Ti3Al in P63/mmc, (10-10) surface, 9.9 Å film by r2SCAN -> surface energy 2.22 J/m2
HfCoSi in Pnma, (010) surface, 9.5 Å film by HSE06 (remark: doubtful: it includes the strain energy of another functional's geometry) -> surface energy 2.71 J/m2
Sr$_2$Pt$_2$In in No. 15, (010) surface plane, d$_{slab}$ = 11.9 Å by GAM (remark: doubtful: it includes the strain energy of another functional's geometry) -> surface energy 0.76 J/m2
HgTl in Pm-3m, (110) surface, 10.6 Å film by PET-OMat-S (machine-learned potential) -> surface energy 0.15 J/m2
PtAgCu$_5$Al in No. 160, (11$\bar{2}$0) surface plane, d$_{slab}$ = 10.4 Å by MS-B86bl (remark: doubtful: it includes the strain energy of another functional's geometry) -> surface energy 1.35 J/m2
SrZn$_2$Sn$_2$ in No. 11, (100) surface plane, d$_{slab}$ = 18.7 Å by r2SCAN+rVV10 -> surface energy 0.78 J/m2
BaMg$_2$FeH$_8$ in No. 164, (10$\bar{1}$0) surface plane, d$_{slab}$ = 7.8 Å by PBEsol -> surface energy 0.53 J/m2
TiMo$_8$ in No. 12, (100) surface plane, d$_{slab}$ = 18.0 Å by PBEsol -> surface energy 3.39 J/m2
SrCa$_2$O$_3$ in No. 164, (10$\bar{1}$0) surface plane, d$_{slab}$ = 6.0 Å by TPSS (remark: doubtful: it includes the strain energy of another functional's geometry) -> surface energy 1.79 J/m2
AgAl$_3$ in No. 59, (100) surface plane, d$_{slab}$ = 8.7 Å by EAM (force field) -> surface energy 1.07 J/m2
Sc$_3$Au$_2$Cu in No. 123, (110) surface plane, d$_{slab}$ = 9.4 Å by r2SCAN+SOC (remark: doubtful: it includes the strain energy of another functional's geometry) -> surface energy 1.28 J/m2
Rh$_5$Ni in No. 123, (110) surface plane, d$_{slab}$ = 3.8 Å by PBEsol -> surface energy 2.79 J/m2